First-principles data

amorphous In-Zn oxide (In:Zn = 5:1), In atom (bonded to 6 O; 3.94 Å from the defect) at an O vacancy holding one H (charge +1; as H on metal; the missing O was bonded to 1 In and 2 Zn; nearest metals Zn at 1.8 Å, Zn at 1.9 Å, In at 2.0 Å, In at 3.2 Å and In at 3.7 Å) by HSE06 on r2SCAN geometries (remark: such values missed their lab check, which had only other elements; a learned potential made the glass) => ¹¹⁵In NQCC (C_Q) 356 MHz
vacuum-separated Hf0.5Zr0.5O2 (100) slab containing 6 cation planes and constructed from the antipolar orthorhombic structure (space group Pbca), 2 peroxo-type O adatom(s) per 27 Å² surface cell on each side, layer-by-layer Hf/Zr ordering, indices of the 10.0 × 5.2 × 5.1 Å bulk cell by r2SCAN+rVV10 (remark: not checked against measurements; the k-mesh can miss a band edge) => IP (average of both sides) 8.00 eV, mean of the top- and bottom-surface EAs 4.88 eV, calculated band gap (counting any surface states) 3.13 eV
zinc-blende GaAs in F-43m, F on As's site, net spin 1 μB at charge +1 and 0 μB at charge 0 by DFT-HSE06 (remark: one charge is never the lowest (negative U); it has rearranged away from the named sites; one vibration describes it poorly; such values missed their lab check) => 1D effective phonon energy ħΩ, charge +1, +1/0 CCD 9 meV, Huang–Rhys factor on the q = 0 potential energy surface, starting from the q = +1 structure 57, 1D effective phonon energy ħΩ, charge 0, +1/0 CCD 15 meV, luminescence band width at 0 K for capture of an electron by the defect with charge +1 0.13 eV
amorphous Ga-Zn oxide (Ga:Zn = 1:5), O atom (bonded to 4 Zn; 3.77 Å from the defect) at an O vacancy (charge +2; the missing O was bonded to 4 Zn; nearest metals Zn at 2.0 Å, Zn at 2.2 Å, Zn at 2.6 Å, Zn at 2.9 Å and Zn at 3.3 Å) by HSE06 on r2SCAN geometries (remark: such values missed their lab check; a learned potential made the glass; the sign means little, as η is near 1) => ¹⁷O NMR quadrupolar coupling parameter C_Q -1.55 MHz
ZnO (zinc oxide), S substituting for O (S_O), charge +1, spin 1/2, about C1 symmetry, nucleus: Zn with 3 O at 1.95 to 1.96 Å and 1 S at 2.26 Å, 2.26 Å from the atom with the most spin by DD-PBE0 on HSE06 geometries (remark: this charge is never the stable one; not fully relaxed; probably depends on the cell's size; sensitive to the k-mesh; the isotropic part lacks core polarization) => ⁶⁷Zn Fermi contact parameter a -9.92 MHz, ⁶⁷Zn anisotropic hyperfine constant b (A∥ = a + 2b) -1.14 MHz
CH3O adsorbate on Ru(10-15) precovered with acetylacetonate (acac) at an areal density of 1.8 nm⁻², 1.69 nm² cell, acac: acetylacetonate by RPBE//rev-vdW-DF2 (remark: the same calculation in rev-vdW-DF2 missed its lab check on clean surfaces) => formation energy E_f with respect to gaseous CH4, H2O and H2 0.73 eV
antipolar orthorhombic Pbca ZrO2 with a lanthanum cation fraction of 12.5% and a compensating oxygen-vacancy concentration of 3.12% of O sites, polar-phase (001) in-plane lattice, ε∥ = +2%, this phase in its lowest-energy epitaxial orientation, single quasirandom Zr28La4O62 supercell by DFT (LDA) (remark: not checked against measurements; the polar phase is strongly distorted) => ΔE vs. polar Pca21 film -6.0 meV per formula unit
Pt(111)/w-Al0.67Sc0.33N(0001)/Pt(111) capacitor in short circuit, t = 8 cation planes, chain-ordered alloy with zigzag chains of the less abundant cation, fcc Pt lattice-matched to the film by strain, abrupt single-domain model, 1 ML Nb replacing the outermost electrode plane at the top interface, P toward the top interface by r2SCAN+rVV10 (remark: not checked against measurements; an electrode reconstructed) => Pz(film center)/Pz(bulk) 99 %
bare (010)-oriented β-Ga2O3 surface, band of the antisymmetric deformation of CH3 bonded to N (4 modes per cell) at the reacting site after the step SiMe3(NMe2) → SiMe3* + NMe2*, 1.4 nm² supercell by r2SCAN+rVV10 (remark: not checked against measurements; the product may have lower forms) => absolute IR intensity A per cell (E-field perpendicular to the surface) 7.5 km/mol
HfB2 (hafnium diboride) in P6/mmm, vacancy-assisted Na migration, on the Hf sublattice, in a pair with one Hf vacancy by PBEsol on r2SCAN geometries (remark: not checked against measurements; may not be converged with the cell's size) => binding energy of the solute–vacancy pair (positive values mean binding) -0.56 eV
4H-silicon carbide, complex of Ti substituting for Si and S substituting for C (Ti_Si–S_C), 4H polytype, charge 0, spin 1, on the quasi-cubic site of C and the quasi-cubic site of Si, about C3v symmetry, nucleus: C with 4 Si at 1.86 to 1.89 Å, 5.31 Å from the atom with the most spin, mean of 3 alike by r2SCAN on HSE06 geometries (remark: in a test radical the isotropic part was over 25% off the all-electron value) => ¹³C isotropic hyperfine parameter a_iso 4.66 MHz, b(¹³C) (where A∥ = a + 2b) 0.41 MHz
uncovered (110) face of tungsten, band of the symmetric W-C stretch of C bonded to O, Ru and three W (mixed with the Ru-C stretch of C bonded to O, Ru and three W; one mode per cell) at the reacting site after the step Ru(dmbd)(CO)3 → Ru(dmbd)(CO)2* + CO* (dmbd = 2,3-dimethylbutadiene), 1.1 nm² supercell by DFT-PBEsol (remark: the product may have lower forms) => average bond length for the stretching mode 2.165 Å